r²SCAN predicts that a Ga atom (bonded to 4 O at 1.81 to 1.86 Å) in amorphous multicomponent oxide with In, Ga and Zn cations in a mole ratio of 1:2:1 (undefected host, quenched structure no. 5) (remark: such values missed their lab check; a learned potential made the glass) has a ⁷¹Ga quadrupolar coupling constant C_Q of -10.4 MHz and a η (EFG) of 0.79.
harmonic transition-state theory on rev-vdW-DF2 gives Al(CH3O)I2(ads) → AlI2(ads) + CH3O(ads) on Al-terminated ZrAl3-type ZrAl3(110) (remark: this method missed its lab check on barriers) a log10(kf/s⁻¹) at 200 °C of 5.3, a log10(kf/s⁻¹) at 300 °C of 6.6, a log10(kf/s⁻¹) at 400 °C of 7.6, a log10 kb (s⁻¹ per site, unit coverages) at 300 °C of 8.6 and a log10 of the fraction of gas-phase collisions with the surface that lead to reaction at 300 °C of 0.0.
PBEsol ΔSCF on r2SCAN+rVV10 geometries predicts that a surface Hf atom (bonded to 7 O; 1.5 Å below the adsorbate-free surface's top heavy atom) beside intact adsorbed Ti(OMe)4 on hydroxylated monoclinic HfO2(-111), with 2.3 terminal OH and 2.3 bridging OH per nm² (coverage 0.76 per nm²) (remark: its lab check passed, but had no case like this; a bond of the surface opens; less sure for a transition metal in a compound) has a Hf 4f7/2 binding energy shift relative to the substrate peak of -0.13 eV.
r²SCAN predicts that interstitial F in TiB2 in P6/mmm (most stable site, F next to 1 B and 3 Ti) has a d_min(F-B) of 1.55 angstrom, a d_min(F-Ti) of 1.96 angstrom and a shortest distance from F to any B site of the undistorted host lattice of 1.27 angstrom.
ωB97X-D3(BJ) predicts that the ligand redistribution ZrF4(g) + SiH2Cl2(g) → ZrHF3(g) + SiHCl2F(g) has a TS entropy at 298 K and 1 bar relative to separated reactants (singlet pathway, step 2 of 2) of -160.9 J/(mol K) and a ZPE contribution to ΔH‡ referenced to infinitely separated reactants (singlet channel, step 2 of 2) of 1.3 kJ/mol.
HSE06 gives a substitutional H on an O site in amorphous indium tungsten oxide (In/W = 14/1) (mean across sites, EF at CBM, reservoirs ½O2 and ½H2) (remark: a learned potential made the glass; not checked against measurements; single trapped electrons weren't searched, and may be lower in hybrids) a formation energy in charge state +1 of 2.63 eV.
r²SCAN gives Ir at the coincidence interface of Cu(111) with β-Si3N4(0001) (one solute atom per 0.50 nm², matched at 9:1 surface cells, rotated by 0°, Si3N4 strained by -0.3% and -0.3%) (remark: this method missed its lab check; an idealized interface, with no sites tried inside the Si3N4; the conductor would break within itself first; the fracture surfaces are metastable; includes a transfer of charge that parted faces wouldn't have) a Δ(2γ_int) per solute atom in the Rice-Wang model, solute on the Si3N4 fracture surface (negative = embrittling) of 1.51 eV and a ΔW_sep/A, solute on the Si3N4 fracture surface of 0.49 J m⁻².
r2SCAN on HSE06 geometries predicts that a fluorine-on-oxygen substitution complexed with hydrogen in an interstitial position in C-type yttrium oxide (charge -1, spin 1/2, about C1 symmetry, nucleus: O with 4 Y at 2.22 to 2.30 Å, 4.05 Å from the atom with the most spin) (remark: in a test radical the isotropic part was over 25% off the all-electron value) has a ¹⁷O A_iso of -16.9 MHz and an axial component of the ¹⁷O hyperfine tensor, (A∥ − A_iso)/2 of -3.85 MHz.